| Formula | Symmetry | Theory | Result |
|---|---|---|---|
| V2ZnSn2 | #156 | r2SCAN meta-GGA | volume 19.4 Å³/atom |
| Zn2Ga2O5 | #160 | HSE06 hybrid DFT | calculated minimum direct energy gap 2.98 eV |
| Ca3Sc2Si3O12 | Ia-3d | DD-r²SCANH | lowest direct band-to-band transition energy minus band gap in DD-r2SCANH 0.00 eV |
| BaSrLaMnSiHF4 | #160 | r2SCAN meta-GGA | total magnetic moment per atom 0.00 Bohr magnetons per atom |